According to r2SCAN disordered spins, L12 FePd3 in Pm-3m (transition: Curie) has a Curie temperature TC in the mean-field approximation from the spin-disordered state of 828 K.